Within r2SCAN, the neutral V_In defect in rock salt InP (Fm-3m) (32-site supercell, μ_In at the In-rich limit) is found to have a formation energy of 2.31 eV. The neutral V_Zn defect (site 1 of 3) in ordered Mg0.25Zn0.75O (P3m1) (32-atom supercell, referenced to the pure elements) was studied in BLYP (remark: doubtful: it includes the strain energy of another functional's geometry), where its formation energy equals 5.41 eV. A neutral Zr-on-Hf antisite (site 1 of 2) in Hf2ZrTiO8 (Pmm2) (24-atom cell, from the pure elements) was studied in PET-OMAD-S+D3(BJ) (machine-learned potential), where its formation energy equals 0.30 eV. Within SevenNet-0+D3(BJ) (machine-learned potential), a neutral I vacancy in Cs3BrI2 (Cmmm) (24-atom cell, from the pure elements) is found to have a formation energy of 2.02 eV. Within PBE+D3(BJ), the neutral W_Nb defect in NbWS4 (P-6m2) (24-atom supercell, referenced to the pure elements) is found to have a formation energy of 0.54 eV. A neutral N interstitial in Ge3Si3N8 (P-6) (28-atom cell, from the pure elements) was studied in LDA, where its formation energy equals 4.44 eV. The neutral V_Cl defect (site 1 of 2) in a sheet of ordered ZrNCl0.75Br0.25 (36-atom supercell, referenced to the pure elements) was studied in r2SCAN, where its formation energy equals 4.43 eV. The neutral In_Te defect (next to 2 Bi and 1 In) in a sheet of BiIn2SbTe6 (20-atom supercell, referenced to the pure elements) was studied in revTPSS (remark: doubtful: it includes the strain energy of another functional's geometry), where its formation energy equals 1.54 eV. Within SevenNet-0 (machine-learned potential), the neutral V_Al defect (3-fold site) in NiAl4 (R-3m) (35-site supercell, μ_Al at the Al-rich limit) is found to have a formation energy of 1.10 eV. Within r2SCAN, a neutral P vacancy (next to 4 Ga) in Ga3AlP4 (Amm2) (32-atom cell, from the pure elements) (remark: doubtful: it includes the strain energy of another functional's geometry) is found to have a formation energy of 4.10 eV. Within PET-OMAD-S (machine-learned potential), the neutral V_Te defect in ordered WSe1.5Te0.5 (P-3m1) (36-atom supercell, referenced to the pure elements) (remark: doubtful: it includes the strain energy of another functional's geometry) is found to have a formation energy of 2.58 eV. The neutral Ge_Si defect in ordered Sn0.25Ge0.25Si0.5O2 (C2/m) (36-atom supercell, referenced to the pure elements) was studied in r2SCAN (remark: doubtful: it includes the strain energy of another functional's geometry), where its formation energy equals 2.92 eV. The neutral V_C defect in Ti2CN (P4/mmm) (32-atom supercell, referenced to the pure elements) was studied in PBEsol, where its formation energy equals 0.76 eV. Within PBE, the neutral Hf_Ti defect in Hf2TiCN2 (Imm2) (30-atom supercell, referenced to the pure elements) is found to have a formation energy of -0.13 eV. Within PBE, the neutral Zr_Nb defect in Zr2NbMoN4 (Pmm2) (32-atom supercell, referenced to the pure elements) (remark: doubtful: it includes the strain energy of another functional's geometry) is found to have a formation energy of -1.01 eV. Within PBEsol, the neutral V_N defect (site 5 of 5) in Ga3Al3N5P (P3m1) (36-atom supercell, referenced to the pure elements) is found to have a formation energy of 3.38 eV.